We ran r2SCAN+rVV10 on Ni substituting for Si in BaCo2Si2 [I4/mmm] (1 in 10) (remark: doubtful: this method may have relaxed the cell to another structure than the given one) and found that its substitution energy E_sub is 3.14 eV. When Pb substituting for Ga (3-fold site) in Ga₅InSr₃Ba₂ [P-6m2] (1 in 20) is calculated with LDA (remark: doubtful: it includes the strain energy of another functional's geometry), the substitution energy E_sub is 0.07 eV.